First-principles data

Al in place of Si at the interface of Ti5Si3(10-11) on Si(001) (1.69×10¹⁴ per cm²) was studied in r2SCAN (remark: another sort of site lies lower; a nearly equal site gives another shift; the contact is strongly strained; the reference site may not be converged; an idealized interface; this method failed its lab check), where its segregation energy relative to bulk silicon equals -1.30 eV, its interfacial segregation energy relative to bulk Ti5Si3 equals -1.72 eV and its dopant energy difference (Ti5Si3 interior minus Si interior) equals 0.42 eV.
Within r2SCAN, a film of a-B0.6Mg0.4O1.3 on 4H-SiC (remark: a learned potential made the glass) is found to have a density of the insulating layer of 2.072 g/cm^3 and an optical permittivity of the dielectric of 2.186.
As_(Ge,Si) at the NiSi0.5Ge0.5(010)/Si0.5Ge0.5(001) interface (1.62×10¹⁴ cm⁻²) was studied in HSE06 (remark: a nearly equal site gives another shift; an idealized interface; the same calculation in r2SCAN failed its lab check), where its n-type Schottky barrier ΦBn equals 0.54 eV and its p-type Schottky barrier height equals 0.38 eV.
amorphous Sc0.6B0.4O1.5 on 4H-SiC was studied in dielectric-dependent PBE0 (remark: a learned potential made the glass), where its calculated insulator band gap equals 6.997 eV.